First-principles data

amorphous SiO2 with a methylated surface, used as a model of SiOCH, having 2.8 Si-CH3 and 1.4 OH per square nanometer, reaction O-H* + Ta(NtBu)(NMe2)3 → O-Ta(NtBu)(NMe2)2* + HNMe2 (Ta(NtBu)(NMe2)3 = (tert-butylimido)tris(dimethylamido)tantalum) at a full inhibitor layer of (dimethylamino)trimethylsilane (bound by SiMe3(NMe2) + H* → SiC3H9* + C2H7N; 0.7 per nm²), 1.45 nm² surface unit cell
functional: rev-vdW-DF2//r²SCAN+rVV10
remark: not checked against measurements; one patch of a glass that a learned potential made; the slab may have a lower form
TS energy relative to separated reactants: -0.21 eV
ΔE‡ (from the adsorbed state): 0.65 eV
ΔE_rxn (separated reactants → adsorbed products): -1.14 eV
energy of the separated products relative to the separated reactants: -0.67 eV